Computed values

| formula | method | remark | electron barrier height [eV] | hole barrier height [eV] |
|---|---|---|---|---|
| ML WSSe (S side down) in contact with Mo (111) | r2SCAN+rVV10 with HSE06 band edges | the sheet didn't stay whole; this method failed a lab check: a barrier's change between two contacts, against spectra | 0.748 | 1.18 |